formula & system & functional & remark & O 1s BE shift (initial state only) vs. mean O BE of the defect-free film [eV] & initial-state ΔBE(O 1s) vs. the same atom without the defect [eV] \\
\hline
amorphous In-Ga mixed oxide with a molar In-to-Ga ratio of 2:1 & O atom (bonded to 2 In and 1 Ga; to 2 In and 2 Ga without the defect; 3.00 Å from the defect) at two interstitial H from a split H2 (charge 0; as one H on metal and a hydroxyl; the metals nearest to either H are In at 1.8 Å, Ga at 2.6 Å, In at 2.7 Å, In at 2.7 Å and In at 2.8 Å) & r2SCAN & not checked against measurements; a learned potential made the glass; with the core hole its sign may differ & 0.22 & 0.00 \\
amorphous In-Ga mixed oxide with a molar In-to-Ga ratio of 1:5 & O atom (bonded to 3 Ga; 3.35 Å from the defect) at interstitial H (charge +1; as a hydroxyl; nearest metals Ga at 2.3 Å, Ga at 2.5 Å, In at 2.8 Å, Ga at 2.8 Å and In at 3.3 Å) & r2SCAN & not checked against measurements; a learned potential made the glass; includes a lasting rearrangement of the glass; without the cell's charged background, about 0.2 eV higher per unit of positive charge; with the core hole its sign may differ & -0.39 & -0.05 \\
a-InGaZnO (In:Ga:Zn = 3:2:1) & O atom (bonded to 1 Ga and 2 Zn; 3.74 Å from the defect) at an O vacancy holding one H (charge +1; as H on metal; the missing O was bonded to 2 In and 1 Ga; nearest metals In at 1.9 Å, In at 2.1 Å, Ga at 2.7 Å, Ga at 3.1 Å and Ga at 3.4 Å) & r2SCAN & not checked against measurements; a learned potential made the glass; without the cell's charged background, about 0.2 eV higher per unit of positive charge; with the core hole its sign may differ & -0.25 & -0.04 \\
amorphous In-Zn oxide (In:Zn = 1:2) & O atom (bonded to 2 In and 2 Zn; 3.86 Å from the defect) at interstitial H (charge +1; as a hydroxyl; nearest metals Zn at 2.4 Å, Zn at 2.4 Å, Zn at 2.5 Å, Zn at 2.6 Å and In at 2.6 Å) & r2SCAN & not checked against measurements; a learned potential made the glass; without the cell's charged background, about 0.2 eV higher per unit of positive charge; with the core hole its sign may differ & 0.31 & 0.53 \\
amorphous Ga-Zn oxide (Ga:Zn = 1:5) & O atom (of a hydroxyl; neighbours Ga at 1.91 Å (which has 4 O), Zn at 2.08 Å (4 O), Zn at 2.18 Å (5 O); H at 0.971 Å; 0.97 Å from the defect) at interstitial H (charge -1; as a hydroxyl; nearest metals Ga at 2.4 Å, Zn at 2.6 Å, Zn at 2.7 Å, Zn at 2.8 Å and Zn at 2.8 Å) & r2SCAN & not checked against measurements; a learned potential made the glass; metals trap two of the electrons, and in HSE06 such forms are almost never as stable as charge +1; includes a lasting rearrangement of the glass; without the cell's charged background, about 0.2 eV higher per unit of positive charge; with the core hole its sign may differ & 1.06 & 1.51 \\
amorphous Ga-Zn mixed oxide with a molar Ga-to-Zn ratio of 1:1 & O atom (bonded to 2 Ga and 1 Zn; 2.92 Å from the defect) at an O vacancy (charge 0; the missing O was bonded to 2 Ga and 2 Zn; nearest metals Ga at 1.2 Å, Ga at 1.6 Å, Zn at 2.4 Å, Zn at 2.4 Å and Zn at 3.4 Å) & r2SCAN & not checked against measurements; a learned potential made the glass; with the core hole its sign may differ & -0.24 & 0.22 \\
a-InGaZnO (In:Ga:Zn = 2:3:1) & O atom (bonded to 2 In and 2 Zn; 3.32 Å from the defect) at an O vacancy holding one H (charge +1; as H on metal; the missing O was bonded to 1 In, 1 Ga and 2 Zn; nearest metals Zn at 1.9 Å, Zn at 2.0 Å, Ga at 2.1 Å, In at 2.4 Å and In at 3.3 Å) & r2SCAN & not checked against measurements; a learned potential made the glass; without the cell's charged background, about 0.2 eV higher per unit of positive charge; with the core hole its sign may differ & -0.23 & 0.12 \\
amorphous Ga-Zn mixed oxide with a molar Ga-to-Zn ratio of 2:1 & O atom (bonded to 1 Ga and 3 Zn; 3.29 Å from the defect) at interstitial H (charge +1; as a hydroxyl; nearest metals Zn at 2.4 Å, Ga at 2.4 Å, Ga at 2.5 Å, Zn at 2.6 Å and Ga at 2.7 Å) & r2SCAN & not checked against measurements; a learned potential made the glass; without the cell's charged background, about 0.2 eV higher per unit of positive charge; with the core hole its sign may differ & 0.30 & 0.18 \\
amorphous InGaZnO4 & O atom (bonded to 1 In, 1 Ga and 1 Zn; to 3 In, 1 Ga and 1 Zn without the defect; 3.83 Å from the defect) at an O vacancy with one H 2.3 Å away (charge -1; as H on metal; the missing O was bonded to 3 In and 1 Ga; the metals nearest to the vacant site are In at 1.9 Å, In at 1.9 Å, Ga at 2.1 Å, In at 2.6 Å and Ga at 3.6 Å) & r2SCAN & not checked against measurements; a learned potential made the glass; it may ionize in a larger cell; metals trap two of the electrons, and in HSE06 such forms are almost never as stable as charge +1; without the cell's charged background, about 0.2 eV higher per unit of positive charge; with the core hole its sign may differ & -0.07 & -0.16 \\
amorphous In-Ga mixed oxide with a molar In-to-Ga ratio of 1:2 & O atom (bonded to 3 Ga; 3.83 Å from the defect) at interstitial H (charge +1; as a hydroxyl; nearest metals Ga at 2.3 Å, Ga at 2.4 Å, In at 2.5 Å, Ga at 3.0 Å and In at 3.0 Å) & r2SCAN & not checked against measurements; a learned potential made the glass; without the cell's charged background, about 0.2 eV higher per unit of positive charge; with the core hole its sign may differ & 0.37 & 0.02 \\
amorphous In-Ga-Zn oxide (In:Ga:Zn = 10:1:1) & O atom (bonded to 2 In, 1 Ga and 1 Zn; 2.75 Å from the defect) at an O vacancy holding one H (charge -1; as H on metal; the missing O was bonded to 2 In and 1 Ga; nearest metals In at 1.6 Å, In at 2.1 Å, Ga at 2.4 Å, Zn at 3.6 Å and In at 3.9 Å) & r2SCAN & not checked against measurements; a learned potential made the glass; it may ionize in a larger cell; metals trap two of the electrons, and in HSE06 such forms are almost never as stable as charge +1; without the cell's charged background, about 0.2 eV higher per unit of positive charge; with the core hole its sign may differ & 0.61 & -0.38 \\
a-InGaZnO (In:Ga:Zn = 1:3:2) & O atom (bonded to 1 Ga and 2 Zn; to 1 Ga and 3 Zn without the defect; 3.08 Å from the defect) at an O vacancy with one H 3.6 Å away (charge -1; as H on metal; the missing O was bonded to 1 Ga and 3 Zn; the metals nearest to the vacant site are Zn at 1.2 Å, Ga at 1.6 Å, Zn at 2.4 Å, Ga at 3.0 Å and Ga at 3.5 Å) & r2SCAN & not checked against measurements; a learned potential made the glass; metals trap two of the electrons, and in HSE06 such forms are almost never as stable as charge +1; without the cell's charged background, about 0.2 eV higher per unit of positive charge; with the core hole its sign may differ & -0.12 & -0.37 \\
a-InGaZnO (In:Ga:Zn = 3:1:2) & O atom (bonded to 5 In; to 4 In without the defect; 2.82 Å from the defect) at an O vacancy (charge 0; the missing O was bonded to 4 In; nearest metals In at 2.0 Å, In at 2.1 Å, In at 2.2 Å, In at 2.6 Å and Ga at 3.5 Å) & r2SCAN & not checked against measurements; a learned potential made the glass; includes a lasting rearrangement of the glass; with the core hole its sign may differ & -0.01 & 0.16 \\
amorphous Ga-Zn mixed oxide with a molar Ga-to-Zn ratio of 5:1 & O atom (bonded to 3 Ga; 3.64 Å from the defect) at an O vacancy holding two H (charge +2; as one H on metal and a hydroxyl; the missing O was bonded to 3 Ga; nearest metals Ga at 1.6 Å, Ga at 2.6 Å, Ga at 3.0 Å, Ga at 3.3 Å and Ga at 3.3 Å) & r2SCAN & not checked against measurements; a learned potential made the glass; without the cell's charged background, about 0.2 eV higher per unit of positive charge; with the core hole its sign may differ & 0.14 & 0.48 \\
a-InGaZnO (In:Ga:Zn = 3:1:1) & O atom (bonded to 2 In, 1 Ga and 1 Zn; 2.62 Å from the defect) at interstitial H (charge -1; as H on metal; nearest metals Ga at 1.8 Å, In at 1.9 Å, Zn at 3.0 Å, In at 3.4 Å and In at 3.4 Å) & r2SCAN & not checked against measurements; a learned potential made the glass; usually not the lowest form at this charge; without the cell's charged background, about 0.2 eV higher per unit of positive charge; with the core hole its sign may differ & 0.42 & 0.09 \\
amorphous In-Zn oxide (In:Zn = 2:1) & O atom (bonded to 3 In and 1 Zn; 3.60 Å from the defect) at interstitial H (charge +1; as a hydroxyl; nearest metals Zn at 2.5 Å, In at 2.6 Å, In at 2.7 Å, In at 3.1 Å and Zn at 3.1 Å) & r2SCAN & not checked against measurements; a learned potential made the glass; includes a lasting rearrangement of the glass; without the cell's charged background, about 0.2 eV higher per unit of positive charge; with the core hole its sign may differ & -0.16 & 0.09 \\
amorphous In-Ga-Zn oxide (In:Ga:Zn = 4:1:1) & O atom (bonded to 3 In; 2.99 Å from the defect) at interstitial H (charge -1; as H on metal; nearest metals Ga at 1.6 Å, In at 2.8 Å, In at 3.1 Å, In at 3.3 Å and Ga at 3.3 Å) & r2SCAN & not checked against measurements; a learned potential made the glass; usually not the lowest form at this charge; without the cell's charged background, about 0.2 eV higher per unit of positive charge; with the core hole its sign may differ & -0.49 & -0.09 \\
amorphous In-Zn mixed oxide with a molar In-to-Zn ratio of 5:1 & O atom (bonded to 4 In; 3.43 Å from the defect) at an O vacancy with one H 3.4 Å away (charge -1; as H on metal; the missing O was bonded to 3 In and 1 Zn; the metals nearest to the vacant site are In at 1.7 Å, In at 2.0 Å, In at 2.4 Å, In at 2.5 Å and Zn at 3.7 Å) & r2SCAN & not checked against measurements; a learned potential made the glass; the structure isn't a minimum in HSE06; it may ionize in a larger cell; metals trap two of the electrons, and in HSE06 such forms are almost never as stable as charge +1; without the cell's charged background, about 0.2 eV higher per unit of positive charge; with the core hole its sign may differ & 0.34 & -0.17 \\
amorphous In-Ga-Zn oxide (In:Ga:Zn = 1:2:1) & O atom (bonded to 1 In and 2 Ga; 3.86 Å from the defect) at interstitial H (charge -1; as H on metal; nearest metals In at 1.7 Å, Ga at 2.5 Å, Ga at 3.1 Å, Ga at 3.1 Å and In at 3.2 Å) & r2SCAN & not checked against measurements; a learned potential made the glass; usually not the lowest form at this charge; without the cell's charged background, about 0.2 eV higher per unit of positive charge; with the core hole its sign may differ & 0.22 & -0.09 \\
amorphous In-Ga mixed oxide with a molar In-to-Ga ratio of 3:1 & O atom (of a hydroxyl; neighbours In at 2.16 Å (which has 6 O), In at 2.24 Å (4 O); H at 0.973 Å; 0.97 Å from the defect) at interstitial H (charge -1; as a hydroxyl; nearest metals In at 2.5 Å, Ga at 2.7 Å, In at 2.8 Å, In at 2.8 Å and In at 3.1 Å) & r2SCAN & not checked against measurements; a learned potential made the glass; metals trap two of the electrons, and in HSE06 such forms are almost never as stable as charge +1; without the cell's charged background, about 0.2 eV higher per unit of positive charge; with the core hole its sign may differ & 0.17 & 0.14 \\
amorphous Ga$_2$O$_3$ & O atom (bonded to 3 Ga; 3.32 Å from the defect) at an O vacancy (charge 0; the missing O was bonded to 3 Ga; nearest metals Ga at 1.4 Å, Ga at 1.7 Å, Ga at 2.3 Å, Ga at 3.3 Å and Ga at 3.4 Å) & r2SCAN & not checked against measurements; a learned potential made the glass; includes a lasting rearrangement of the glass; with the core hole its sign may differ & -0.03 & -0.42 \\
a-InGaZnO (In:Ga:Zn = 2:1:1) & O atom (bonded to 3 Ga; 3.30 Å from the defect) at an O vacancy with one H 3.1 Å away (charge -1; as H on metal; the missing O was bonded to 1 Ga and 2 Zn; the metals nearest to the vacant site are Zn at 1.6 Å, Ga at 1.6 Å, Zn at 2.2 Å, Zn at 2.6 Å and In at 3.3 Å) & r2SCAN & not checked against measurements; a learned potential made the glass; the structure isn't a minimum in HSE06; it may ionize in a larger cell; metals trap two of the electrons, and in HSE06 such forms are almost never as stable as charge +1; without the cell's charged background, about 0.2 eV higher per unit of positive charge; with the core hole its sign may differ & 0.29 & -0.10 \\
a-InGaZnO (In:Ga:Zn = 1:4:1) & O atom (bonded to 2 In and 1 Ga; 3.45 Å from the defect) at an O vacancy (charge +2; the missing O was bonded to 3 Ga; nearest metals Ga at 1.7 Å, Ga at 2.3 Å, Ga at 2.3 Å, Ga at 3.4 Å and Ga at 3.6 Å) & r2SCAN & not checked against measurements; a learned potential made the glass; without the cell's charged background, about 0.2 eV higher per unit of positive charge; with the core hole its sign may differ & -0.37 & -0.28 \\
amorphous In-Ga mixed oxide with a molar In-to-Ga ratio of 1:1 & O atom (bonded to 1 In and 2 Ga; to 2 In and 2 Ga without the defect; 3.32 Å from the defect) at interstitial H (charge -1; as a hydroxyl; nearest metals In at 2.4 Å, Ga at 2.4 Å, Ga at 2.5 Å, Ga at 2.8 Å and Ga at 3.1 Å) & r2SCAN & not checked against measurements; a learned potential made the glass; it may ionize in a larger cell; metals trap two of the electrons, and in HSE06 such forms are almost never as stable as charge +1; without the cell's charged background, about 0.2 eV higher per unit of positive charge; with the core hole its sign may differ & 0.12 & -0.54 \\
a-InGaZnO (In:Ga:Zn = 5:1:3) & O atom (bonded to 3 In; 2.44 Å from the defect) at an O vacancy holding one H (charge -1; as H on metal; the missing O was bonded to 4 In; nearest metals In at 1.8 Å, In at 1.9 Å, In at 2.1 Å, In at 2.8 Å and Ga at 3.7 Å) & r2SCAN & not checked against measurements; a learned potential made the glass; it may ionize in a larger cell; metals trap two of the electrons, and in HSE06 such forms are almost never as stable as charge +1; without the cell's charged background, about 0.2 eV higher per unit of positive charge; with the core hole its sign may differ & -0.65 & -0.25 \\
amorphous In-Ga-Zn oxide (In:Ga:Zn = 1:3:6) & O atom (bonded to 1 In, 1 Ga and 1 Zn; 3.81 Å from the defect) at interstitial H (charge +1; as a hydroxyl; nearest metals Ga at 2.5 Å, Zn at 2.6 Å, In at 3.0 Å, Zn at 3.0 Å and Zn at 3.1 Å) & r2SCAN & not checked against measurements; a learned potential made the glass; without the cell's charged background, about 0.2 eV higher per unit of positive charge; with the core hole its sign may differ & -0.09 & 0.15 \\
amorphous In-Zn oxide (In:Zn = 1:3) & O atom (bonded to 2 In and 2 Zn; to 1 In and 3 Zn without the defect; 3.61 Å from the defect) at interstitial H (charge +1; as a hydroxyl; nearest metals Zn at 2.4 Å, Zn at 2.4 Å, Zn at 2.5 Å, Zn at 2.5 Å and In at 3.0 Å) & r2SCAN & not checked against measurements; a learned potential made the glass; includes a lasting rearrangement of the glass; without the cell's charged background, about 0.2 eV higher per unit of positive charge; with the core hole its sign may differ & -0.42 & -0.58 \\
a-InGaZnO (In:Ga:Zn = 2:1:3) & O atom (bonded to 2 In, 1 Ga and 1 Zn; 2.53 Å from the defect) at interstitial H (charge +1; as a hydroxyl; nearest metals In at 2.5 Å, In at 2.6 Å, Ga at 2.6 Å, Zn at 2.7 Å and In at 2.7 Å) & r2SCAN & not checked against measurements; a learned potential made the glass; without the cell's charged background, about 0.2 eV higher per unit of positive charge; with the core hole its sign may differ & 0.51 & 0.08 \\
amorphous Ga-Zn mixed oxide with a molar Ga-to-Zn ratio of 1:2 & O atom (of a hydroxyl; neighbours Ga at 1.90 Å (which has 4 O), Zn at 2.04 Å (4 O), Zn at 2.26 Å (5 O); H at 1.011 Å; 1.01 Å from the defect) at interstitial H (charge +1; as a hydroxyl; nearest metals Zn at 2.3 Å, Zn at 2.5 Å, Ga at 2.6 Å, Zn at 2.8 Å and Zn at 2.9 Å) & r2SCAN & not checked against measurements; a learned potential made the glass; without the cell's charged background, about 0.2 eV higher per unit of positive charge; with the core hole its sign may differ & 0.66 & 1.07 \\
amorphous In-Zn mixed oxide with a molar In-to-Zn ratio of 1:5 & O atom (bonded to 3 Zn; to 4 Zn without the defect; 3.89 Å from the defect) at interstitial H (charge +1; as a hydroxyl; nearest metals Zn at 2.2 Å, Zn at 2.3 Å, Zn at 2.4 Å, Zn at 2.5 Å and Zn at 2.6 Å) & r2SCAN & not checked against measurements; a learned potential made the glass; without the cell's charged background, about 0.2 eV higher per unit of positive charge; with the core hole its sign may differ & -0.31 & -0.67 \\
a-InGaZnO (In:Ga:Zn = 1:1:4) & O atom (bonded to 1 In and 2 Zn; 3.07 Å from the defect) at an O vacancy (charge +2; the missing O was bonded to 1 In, 1 Ga and 2 Zn; nearest metals Zn at 2.6 Å, In at 2.6 Å, Ga at 2.7 Å, Zn at 2.8 Å and Ga at 3.2 Å) & r2SCAN & not checked against measurements; a learned potential made the glass; without the cell's charged background, about 0.2 eV higher per unit of positive charge; with the core hole its sign may differ & -0.22 & -0.09 \\